Simulation summary

Within PBEsol, a sheet of SnPb3Se4 is found to have a mixing energy relative to isostructural SnSe and PbSe sheets of 2.263 meV atom⁻¹.